DFT results

| formula | case | method | remark | voltage of the top-side vacuum with respect to the bottom-side vacuum at a path length s of 0.35 Å [V] | voltage of the top-side vacuum with respect to the bottom-side vacuum at a path length s of 0.67 Å [V] | voltage of the top-side vacuum with respect to the bottom-side vacuum at a path length s of 0.99 Å [V] | voltage of the top-side vacuum with respect to the bottom-side vacuum at a path length s of 1.31 Å [V] | voltage of the top-side vacuum with respect to the bottom-side vacuum at a path length s of 1.72 Å [V] | voltage of the top-side vacuum with respect to the bottom-side vacuum at a path length s of 2.07 Å [V] |
|---|---|---|---|---|---|---|---|---|---|
| single quintuple layer of Ga₂S₂Se in the α-In₂Se₃ type with S-Ga-S-Ga-Se atomic sheets from the bottom | the polar form is the one with its fourfold metal below, uniform polarization reversal at fixed lattice, starting with the fourfold metal below and sixfold above, s is the path length over all atoms | r2SCAN+rVV10 | not checked against measurements | -1.26 | -1.09 | -0.83 | -0.54 | -0.15 | 0.16 |